[PBE0-D3(BJ)//ωB97X-D3(BJ)] gaseous TaMe, name: methyltantalum (remark: the singlet is spin-contaminated, so the true gap is probably about twice this): electronic energy of the singlet state with respect to the triplet state = 0.24 eV
[LDA on r²SCAN+rVV10 geometries] orthorhombic (Pca2_1) Hf0.5Zr0.5O2(001) ferroelectric capacitor with Rh(110) electrodes at zero bias, 8 cation planes thick, ordered alloy, fcc Rh strained to fit the film, abrupt single-domain model, polarization counted from cubic fluorite (remark: the same calculation in r2SCAN+rVV10 missed its lab check; includes any change in the interface's bonding): change in electron barrier height on polarisation reversal (pointing away from the electrode minus towards it) = -0.10 eV
[r²SCAN+rVV10] ZrO2:Ge (6.25 cat%) in the monoclinic P21/c phase, clamped to the polar phase's (111) plane at +2% biaxial strain, in its own lowest orientation, one quasi-random Zr30Ge2O64 cell: ρ = 5.988 g/cc, effective polar phonon wavenumber = 339 cm^-1
[PBEsol + Kubo-Greenwood] CoSi2 [Fm-3m], randomly distributed substitutional P on Si sites, 2.9 per 100 lattice sites, or 4% of the Si sites, atoms at rest, averaged over directions (remark: not checked against measurements; the extrapolation to zero broadening is over 20% unsure; may be somewhat high, as the method gives the perfect crystal a resistivity too): residual electrical resistivity = 2.5 μΩ-cm, specific residual resistivity of the defects ρ0/c = 0.86 μΩ cm per % of sites
[r²SCAN+rVV10//rev-vdW-DF2] COOH(ads) → CO2(ads) + H(ads) on Si-terminated RhSi(011) (MnP type, axes b < a < c) (remark: the same calculation in rev-vdW-DF2 missed its lab check): ETS − EIS, with the adsorbed reactant as initial state = 0.83 eV
[r²SCAN + T-matrix and Boltzmann transport] zincite (ZnO), Sc replacing Zn (Sc_Zn), charge +1, no free-carrier scattering, 1e20 defects/cm³ (remark: this method missed its lab check on dopants that give free carriers; the longest shear waves are probably too slow): average mass-only phonon-defect scattering rate at 0.5 THz = 0.0012 ns⁻¹, average mass-only phonon-defect scattering rate at 1 THz = 0.018 ns⁻¹
[scalar-relativistic Hartree-Fock] isolated system of one neutral potassium atom and one neutral cadmium atom, lowest electronic state found, relative to the separate atoms (remark: not checked against measurements): interaction energy at a separation of 1.2 Å = 66.92 eV, interaction energy at a separation of 1.3 Å = 47.14 eV, interaction energy at a separation of 1.4 Å = 33.54 eV, interaction energy at a separation of 1.5 Å = 24.14 eV, interaction energy at a separation of 1.6 Å = 17.62 eV, interaction energy at a separation of 1.8 Å = 9.864 eV
[r²SCAN+rVV10] Ca-doped monoclinic ZrO2 (P21/c) with Ca on 3.12% of cation sites and charge-compensating vacancies on 1.56% of O sites, clamped to the polar phase's (001) plane at -1% biaxial strain, in its own lowest orientation, one quasi-random Zr31CaO63 cell: average dynamical charge of Ca, Born (transverse) = 2.57 e, average dynamical charge of Zr, Born (transverse) = 5.28 e, average dynamical charge of O, Born (transverse) = -2.64 e
[r²SCAN ΔSCF on r²SCAN+rVV10 geometries] clean Ir(111), C atom (in C4CrO4; bonded to O and Cr; one of 3 alike) of reacted Cr(CO)6 (split into C4CrO4 (on Ir) and 2 × CO (on Ir)), coverage 0.98 per nm² (remark: its lab check passed, but had no case like this; other products may be lower): C 1s BE (vs. EF, one-point calibration to experiment) = 285.31 eV
[r²SCAN + a Boltzmann size-effect model] half-Heusler NiZnSb, (111) top surface, current in that plane and perpendicular to [10-1], single crystal with fully diffuse surfaces (remark: not checked against measurements; its bulk resistivity comes from a calculation that missed its lab check): square-wire resistivity at 295 K and 5 nm linewidth = 27.2 μΩ-cm, square-wire resistivity at 295 K and 10 nm linewidth = 17.3 μΩ-cm, square-wire resistivity at 295 K and 20 nm linewidth = 12.3 μΩ-cm
[PBE0-D3(BJ)//ωB97X-D3(BJ)] gas-phase dissociative electron capture by [SiCl2(thf)] producing Cl⁻ and neutral [SiCl(thf)], thf: tetrahydrofuran (remark: not checked against measurements): thermodynamic energy threshold E_thr at 0 K = 0.85 eV
[r²SCAN + T-matrix and Boltzmann transport] MgO [Fm-3m], P replacing O (P_O), neutral, 1 unpaired electron, 1e20 defects/cm³, 300 K, relaxation-time approximation (remark: this method missed its lab check; leaves out scattering by the defect's spin or reorientation; the change in the bonds probably reaches beyond the atoms calculated): frequency below which phonons contribute 50% of κL = 5.9 THz, Λph at 50% cumulative κph = 24 nm
[r²SCAN ΔSCF on r²SCAN+rVV10 geometries] Mo(110), with half a layer of O in threefold hollows (2×1), Ge atom (in GeH3; bonded to 3 H, and to 3 Mo of the surface) of reacted GeH4 (split into GeH3 (on Mo) and H (on Mo)), coverage 0.89 per nm² (remark: its lab check passed, but had no case like this; a 3p hole stands in for the 3d one; other products may be lower): Ge 3d5/2 BE (vs. EF, one-point calibration to experiment) = 29.17 eV
[r²SCAN-D4//ωB97X-D3(BJ)] dissociative ionization of gas-phase MnOBr by electron impact to give MnBr⁺ + O + 2e⁻ (remark: not checked against measurements): thermodynamic energy threshold E_thr at 0 K = 12.06 eV
[r2SCAN] Mo2N [I4_1/amd], Mn solute, rich limits set by the pure elements or spontaneous vacancies, ignoring other compounds (remark: not checked against measurements; the host's order may not be its lowest; the perfect host can distort, which makes this less sure; a lower, rearranged form of the interstitial may be missing; this route is in doubt): equilibrium interstitial diffusion activation energy Q in the Mo-rich limit, measured from its lowest-energy site = 5.68 eV, equilibrium interstitial diffusion activation energy Q in the N-rich limit, measured from its lowest-energy site = 5.70 eV
[ωB97X-D3(BJ)] gaseous CaCl2⁺, doublet, cation of: calcium dichloride: centre-to-ligand Ca–Cl distance = 2.481 angstrom, Cl-Ca-Cl bond angle = 64 °
[HSEsol] monoclinic HfO2 [P2_1/c], Ti replacing Hf (Ti_Hf), in its lowest form at each charge (remark: not checked against measurements): E(+/0) - E_VBM = 0.27 eV, pressure coefficient of ε(+1/0) − EV = 8 meV/GPa, pressure coefficient of the depth of the (+1/0) charge transition level below the conduction band edge = 3 meV/GPa
[r²SCAN on r²SCAN+rVV10 geometries] unsupported (100) nanosheet comprising 6 cationic layers of antipolar Pbca-ZrO2, indexed on a 10.1 × 5.3 × 5.1 Å cell, 2×1 cell, bare (remark: not checked against measurements): E_surf (mean of both faces) = 1.75 J/m2, energy difference E − Em (m: bulk monoclinic P21/c phase) = 526.2 meV per cation, ΔE_bulk of the parent phase relative to the m-phase (P21/c) = 39.8 meV per cation, size of the vacuum-level shift from one face to the other = 0.00 eV
[HSE06-D3(BJ)//r²SCAN+rVV10] amorphous SiO2 with 4.1 OH per nm², reaction O-H* + HfCp2Me2 → O-Hf(C5H5)2Me* + CH4 (HfCp2Me2 = bis(cyclopentadienyl)dimethylhafnium) at a full inhibitor layer of acetic acid (bound by AcOH + OH* → C2H3O2* + H2O; 3.4 per nm²), 1.45 nm² cell (remark: not checked against measurements; one patch of a glass that a learned potential made; the slab has a lower form): transition-state energy referenced to the reactants at infinite separation = 0.95 eV, activation barrier relative to the adsorbed state = 1.76 eV, increase in TS energy caused by the inhibitor, relative to the uninhibited surface, each at its best site = 1.79 eV
[HSE06 on r²SCAN geometries] amorphous gallium-zinc oxide (5:1 Ga:Zn), H atom (neighbours Ga at 1.55 Å (which has 3 O), Zn at 1.98 Å (3 O); nearest O at 2.44 and 2.56 Å; H at 2.29 Å) at an O vacancy holding two H (charge 0; as two H on metals; the missing O was bonded to 2 Ga and 2 Zn; nearest metals Zn at 1.8 Å, Ga at 2.0 Å, Ga at 2.1 Å, Zn at 2.3 Å and Ga at 3.3 Å) (remark: such values missed their lab check, which had only other elements; a learned potential made the glass): C_Q(²H) = 0.089 MHz, quadrupole asymmetry parameter η = 0.07
[PBEsol] Cu [Fm-3m], solute element Ag at the (111)-oriented free surface, unreconstructed, with the A step (close-packed, with a square microfacet), on the vicinal (557) surface with terraces 12.4 Å wide, one Ag per 7.6 Å of step, with Ag as an adatom on the terrace, in an hcp hollow: perpendicular distance d⊥ above the bulk-terminated terrace = 2.01 angstrom, nearest Ag–Cu separation = 2.53 angstrom
[HSE06] rhombohedral perovskite LaAlO3, As replacing Al (As_Al) (remark: a further charge may be stable): most positive stable charge = 2 e, q_min (lowest stable charge state) = 0.00 e
[vdW-DF2] NH2 on unpassivated, bare Ru(0001), coverage 0.99 per nm², intact: shortest bond length between an N atom of the adsorbate and an Ru atom of the surface = 2.17 angstrom
[r2SCAN] O interstitial in a TiN(001)/amorphous SiO2/TiN(001) stack with 1.7 additional O per nm², 1.8 Å from the electrode's outer plane at interface 2, 8.6×10¹³ per cm² (remark: one site in one model; only its sign was checked against measurements): change in the barrier to electrons at the gate electrode (positive when the effective work function goes up) = 0.13 eV